## Nd₂GeB₂O₈ [Pbcn]
r2SCAN meta-GGA results
number of electrons in occupied 2p states per B atom: 1.0
B 2p-band center vs. VBM (occupied states): -4.98 eV
number of electrons in occupied 2p states per O atom: 4.9
O 2p-band center vs. VBM (occupied states): -2.36 eV